Computed values

trigonal Cr$_2$HfCN$_2$ (space group P3m1) was studied in PBE, where its net magnetization equals 0.78 Bohr magnetons per atom.
A 2D slab of cobalt chloride (uniaxially strained in-plane by +2%, normal to a shortest lattice vector, remaining dimensions unchanged) was studied in HSEsol, where its net magnetization equals 1.00 Bohr magnetons per atom.
Within optB88-vdW, NiAs-type CrTe (space group P63/mmc) (+2% uniaxial strain along [11-20], other dimensions held) is found to have a net magnetization of 1.98 Bohr magnetons per atom. As measured, unstrained CrTe (P63/mmc) has a saturation moment per atom of 1.25 μB.
trigonal SnReS$_3$Se (space group P3m1) was studied in HSEsol, where its net magnetization equals 0.50 Bohr magnetons per atom.
MoLi7 (space group Fm-3m) was studied in PBEsol, where its net magnetization equals 0.41 Bohr magnetons per atom.
rhombohedral CaMn$_4$O$_8$ (space group R$\bar{3}$m) was studied in PW91, where its net magnetization equals 0.77 Bohr magnetons per atom.
monoclinic FeCd$_{13}$ (space group C2/m) (+3% axial strain along [010] at fixed cross-section) was studied in PBEsol (remark: doubtful), where its net magnetization equals 0.15 Bohr magnetons per atom.
Mo2ReS6 (space group P3m1) (+3% biaxial strain in the (0001) plane) was studied in PBE+D3(BJ), where its net magnetization equals 0.05 Bohr magnetons per atom.